[r2SCAN+rVV10] amorphous Ta2O5 with 4.7 OH per nm², surface O atom (bonded to 2 H and Ta; donating an H bond to O; 2.1 Å below the adsorbate-free surface's top heavy atom) beside reacted acetic acid (split into C2H3O2 (on Ta) and H (on O)), coverage 0.79 per nm² (remark: one small patch, and a learned potential made the glass; the surface is metastable, as it has a lower form; other products may be lower): shortest O-H bond distance = 0.97 Å, distance from O to its farthest bonded H neighbor = 1.02 Å, bonded O–Ta distance = 2.25 Å, H···O distance of the donated hydrogen bond = 1.51 Å